First-principles data

We ran r2SCAN+rVV10 on Tl3TaO4 in Imm2 and found that its computed band gap is 2.6 eV. We ran r²SCAN on tetragonal NbSiSb in P4/nmm, No. 129 and found that its resistivity ρ at 300 K is 19 micro-ohm cm.